Simulation summary

hexagonal BN, beryllium–carbon defect pair (Be_B–C_N), charge 0, S = 1, close to C₂ᵥ site symmetry, experimental lattice parameters
functional: HSE06
remark: the ground state is unsure
net spin on all the B atoms: 0.15 electrons
net spin on all the Be atoms: 0.18 electrons
net spin on all the C atoms: 1.26 electrons
net spin on all the N atoms: 0.41 electrons